DFT results

Sr₇Sb₃N₂ (I4/mmm)
functional: r²SCAN+rVV10
second-order elastic constant C11: 86.7 GPa
second-order elastic constant C12: 26.4 GPa
second-order elastic constant C13: 26.0 GPa
second-order elastic constant C33: 86.9 GPa
second-order elastic constant C44: 24.9 GPa
second-order elastic constant C66: 33.2 GPa

fluorite-type PtGa2 (Fm-3m)
functional: r²SCAN
second-order elastic constant C11: 156 GPa
second-order elastic constant C12: 125 GPa
second-order elastic constant C44: 30.5 GPa

La₇Pt₅ (C2/m)
functional: r²SCAN
second-order elastic constant C46: 1.0 GPa

Sc₂SbTe (P6₃/mmc)
functional: r²SCAN+rVV10
second-order elastic constant C11: 113 GPa
second-order elastic constant C12: 44.4 GPa
second-order elastic constant C13: 53.3 GPa
second-order elastic constant C33: 117 GPa
second-order elastic constant C44: 62.3 GPa